Calculated properties

tetragonal Zn2K2RbF7 (I4/mmm)
functional: r²SCAN + spin-orbit coupling
spin splitting of the valence band: 0.00 meV
spin-splitting coefficient α_VB: 0.00 eV Å
spin-orbit-induced spin splitting in the conduction band: 0.00 meV
spin-splitting parameter α of the conduction band: 0.00 eV Å

orthorhombic AuAg3Mg (Cmcm)
functional: r²SCAN
d_NN(Ag–Ag): 2.86 Å
nearest-neighbour bond length d(Mg–Au): 2.86 Å

ScPdCuIn (F-43m)
functional: r²SCAN
modulus of rigidity: 41.3 GPa
Young's modulus: 111 GPa
Poisson ratio (ν): 0.35
mass per unit volume: 8.11 g/cc
hydrostatic bulk modulus: 119 GPa
universal anisotropy factor A_U: 1.7

Y5As4Te (Immm)
functional: r²SCAN+rVV10
average Bader volume per Y atom: 15.8 Å3
average Bader volume per As atom: 34.0 Å3
average Bader volume per Te atom: 37.9 Å3

monoclinic Pd3Mg2O8 (C2/m)
functional: r²SCAN
C44: 73.8 GPa
C55: 51.8 GPa
C66: 29.4 GPa
C15: 25.3 GPa
C25: -10.8 GPa
C35: -9.1 GPa

orthorhombic Ga5Ir6Ti (Immm)
functional: r²SCAN
reflectance at 450 nm: 49 %
reflectance at 550 nm: 51 %
reflectance at 633 nm: 50 %
reflectance at 650 nm: 51 %

orthorhombic Bi5O7I (Ibca)
functional: r²SCAN+rVV10
ΔH_f: -1.32 eV atom⁻¹

orthorhombic GaRh5Sc6 (Immm)
functional: r²SCAN
ΔH_f: -0.97 eV atom⁻¹

Ca2As2O7 (P-1)
functional: r²SCAN shifted to the HSE06 gap
zero-frequency electronic refractive index: 1.75
ε_inf: 3.06
refractive index at a wavelength of 589 nm: 1.77
long-wavelength birefringence: 0.030
Δn(589 nm): 0.033
ν_d: 54

LaMg2InGe (I4mm)
functional: r²SCAN
modulus of rigidity: 32.5 GPa
Young's modulus: 81.8 GPa
Poisson ratio (ν): 0.26
mass per unit volume: 5.10 g/cc
hydrostatic bulk modulus: 56.8 GPa
universal anisotropy factor A_U: 0.25

monoclinic Fe2Eu2Ge2C (C2/m)
functional: r²SCAN
barycentre of the filled part of the Ge 4s band referenced to the Fermi energy: -8.78 eV
4p-projected electron count per Ge site in the occupied bands: 3.0
barycentre of the filled part of the Ge 4p band referenced to the Fermi energy: -2.64 eV
2p-projected electron count per C site in the occupied bands: 3.2
barycentre of the filled part of the C 2p band referenced to the Fermi energy: -3.28 eV

A15 niobium-germanium (Pm-3n)
functional: r²SCAN
Nb 4d partial density of states at the Fermi level per eV per Nb atom: 1.51
Ge 4s partial density of states at the Fermi level per eV per Ge atom: 0.042
Ge 4p partial density of states at the Fermi level per eV per Ge atom: 0.35

tetragonal Ir9RuCo2 (P4/mmm)
functional: r²SCAN
resistivity × MFP, worst axis: 13.1 ×10⁻¹⁶ Ω m²

tetragonal AlCu3 (P4/mmm)
functional: r²SCAN
absorption cross section per particle volume (C_abs/V) for a small sphere immersed in water, 400 to 700 nm: 26 μm²/μm³
absorption cross section per particle volume (C_abs/V) for a small sphere immersed in water, 700 to 1350 nm: 1.7 μm²/μm³

tetragonal AlCr3V4 (P4/mmm)
functional: r²SCAN
avg. spin mag. moment per V (own + induced): 1.01 Bohr magnetons

MnPtGa (P-6m2)
functional: r²SCAN
absorption cross section per particle volume (C_abs/V) for a small sphere immersed in water, 400 to 700 nm: 17 μm²/μm³
absorption cross section per particle volume (C_abs/V) for a small sphere immersed in water, 700 to 1350 nm: 7.3 μm²/μm³